According to PBEsol, Y2Pt3PdZn2 intermetallic [P3m1] has a bulk resistivity at room temperature of 15.3 uOhm cm. At the r2SCAN level, Ca2SF2 [P-3m1] (shear strain of +1.5% between the [0001] and [1-100] directions) shows a strain energy per atom of 0.620 meV/atom and a shear stress of 0.766 GPa. At the SevenNet-l3i5+D3(BJ) (machine-learned potential) level, CsRbP2F8 [C2] shows an enthalpy of formation of -2.58 eV per atom. According to PBEsol, Sc2O3 (scandium(III) oxide) [C2/m] has a calculated minimum direct band gap of 3.933 eV. When Sc2O3 (Ia-3) is measured, the band gap is 6.0 eV (approximate).